Computed values

When rhombohedral BaSb2B2O7 (space group R32) is calculated with r2SCAN meta-GGA, the electron mass (in the ab plane) is 0.46 m_e.
We ran r2SCAN+rVV10 on K3Tl3AgBr8 (space group C2/m) and found that its electron mass (along b) is 9.1 m_e, its electron mass (normal to the ab plane) is 25 m_e and its electron mass (along a) is 41 m_e.
We ran r2SCAN+rVV10 on triclinic EuGeS3 (space group P-1) and found that its electron mass (at 8° from [1−10]) is 1.0 m_e, its electron mass (at 16° from [110]) is 1.9 m_e and its electron mass (at 18° from the normal to the ab plane) is 4.7 m_e.
When monoclinic Sm2LaRb3Te6 (space group C2/m) is calculated with r2SCAN+rVV10, the electron mass (along b) is 0.46 m_e, the electron mass (along a) is 0.47 m_e and the electron mass (normal to the ab plane) is 0.71 m_e.
When monoclinic UCa2K3O6 (space group C2/m) is calculated with r2SCAN+U, the electron mass (at 8° from [10−1]) is 7.2 m_e, the electron mass (at 3° from [101]) is 9.0 m_e and the electron mass (along b) is 10 m_e.
We ran r2SCAN+rVV10 on triclinic C18H24N2O4Pd (space group P-1) and found that its electron mass (at 16° from the normal to the ac plane) is 16 m_e, its electron mass (at 14° from [101]) is 30 m_e and its electron mass (at 17° from [10−1]) is 34 m_e.
When tetragonal Au2SrO2 (space group I4_1/amd) is calculated with r2SCAN meta-GGA, the electron mass (in the ab plane) is 0.22 m_e and the electron mass (along c) is 0.28 m_e.
When tetragonal Tl2BrCl (space group P4/mmm) is calculated with r2SCAN+rVV10, the electron mass (in the ab plane) is 0.37 m_e and the electron mass (along c) is 0.35 m_e.
We ran r2SCAN meta-GGA on orthorhombic AlBiO3 (space group Pmc2_1) and found that its electron mass (along a) is 0.35 m_e, its electron mass (along c) is 0.37 m_e and its electron mass (along b) is 0.37 m_e.
When rhombohedral Ni3TeO6 (nickel orthotellurate) (space group R-3) is calculated with r2SCAN+U, the electron mass (in the ab plane) is 0.37 m_e and the electron mass (along c) is 0.39 m_e.
When monoclinic C13H18BrClO3 (space group P2_1) is calculated with r2SCAN+rVV10, the electron mass (at 4° from [101]) is 10 m_e and the electron mass (along b) is 31 m_e.
We ran r2SCAN+U+rVV10 on triclinic C5H12MnN2O9 (space group P-1) and found that its electron mass (at 25° from the normal to the ac plane) is 5.0 m_e, its electron mass (at 9° from a) is 8.0 m_e and its electron mass (at 7° from the normal to the ab plane) is 27 m_e.
We ran r2SCAN meta-GGA on tetragonal LiNaTeF6 (space group P4_2nm) and found that its electron mass (in the ab plane) is 3.8 m_e.
When triclinic RbBr6Cl (space group P1) is calculated with r2SCAN+rVV10, the electron mass (at 22° from the normal to the bc plane) is 6.6 m_e and the electron mass (at 18° from [1−1−1]) is 16 m_e.
When monoclinic UGaSr2O6 (space group P2_1/c) is calculated with r2SCAN+U, the electron mass (along b) is 1.5 m_e, the electron mass (along a) is 1.9 m_e and the electron mass (normal to the ab plane) is 12 m_e.
When Sr2Zn2Sb3 (space group C2/m) is calculated with r2SCAN+rVV10, the electron mass (along b) is 0.13 m_e, the electron mass (at 11° from the normal to the ab plane) is 0.37 m_e and the electron mass (at 11° from a) is 1.2 m_e.
We ran r2SCAN meta-GGA on ScIn3F6 (space group Fmmm) and found that its electron mass (along a) is 0.18 m_e, its electron mass (along c) is 1.1 m_e and its electron mass (along b) is 2.5 m_e.
We ran r2SCAN meta-GGA on Hf2ON2 (space group P1) and found that its electron mass (at 16° from [101]) is 0.67 m_e, its electron mass (at 8° from [1−1−1]) is 0.69 m_e and its electron mass (at 19° from [110]) is 0.72 m_e.
We ran r2SCAN+U on orthorhombic MnSeO3 (manganese selenite) (space group Pnma) and found that its electron mass (along b) is 0.85 m_e, its electron mass (along a) is 1.7 m_e and its electron mass (along c) is 2.1 m_e.
We ran r2SCAN meta-GGA on triclinic PbAgF6 (space group P-1) and found that its electron mass (at 17° from [01−1]) is 15 m_e and its electron mass (at 20° from [011]) is 27 m_e.
When monoclinic Nb2Sr4O9 (space group C2/c) is calculated with r2SCAN meta-GGA, the electron mass (along [101]) is 1.2 m_e, the electron mass (along b) is 2.3 m_e and the electron mass (at 2° from [10−1]) is 42 m_e.
We ran r2SCAN+rVV10 on monoclinic Pb3Rb2Br8 (space group C2/m) and found that its electron mass (along b) is 0.35 m_e, its electron mass (along c) is 0.59 m_e and its electron mass (normal to the bc plane) is 1.5 m_e.
When triclinic Au2PtF8 (space group P-1) is calculated with r2SCAN+rVV10, the electron mass (along a) is 0.87 m_e and the electron mass (at 12° from the normal to the ac plane) is 18 m_e.
When CsNpSe2F (space group P21/m) is calculated with r2SCAN+rVV10, the electron mass (along b) is 5.1 m_e.